[r2SCAN+rVV10] SmBi3(110) surface in Pm-3m: E_vac − EF = 4.11 eV
[strained cells' stresses (r2SCAN+rVV10)] Mg3As2Te2Se4 in R-3m, temperature: 600, bands: hse06, carriers: electrons, doping: 19: longitudinal elastic constant cl (input to AMSET) = 79 GPa
[r2SCAN+rVV10] Hf2Bi in I4/mmm: E_f = -0.16 eV per atom
[r2SCAN] ScSbSe3 in R3m: ρ = 5.08 g/cm3, signed distance to the hull of all other phases (positive above) = 45 meV/atom, cohesive energy = 3.91 eV per atom